Computed values

Within DFT-PBE, CuInSe2 [P-4m2] (+3% uniaxial strain along [001]) is found to have a lattice parameter along the a axis of 4.129 Å, a unit cell dimension c of 6.009 Å, a ρ of 5.452 g/cm3, a ⟨dNN⟩ of 2.505 Å, a shortest bond length from Cu to its first coordination sphere of 2.453 Å and a longest Cu bond length in the first coordination shell of 2.453 Å. Experimentally, unstrained CuInSe2 (chalcopyrite, I-42d) has a density of 5.65 g/cm³.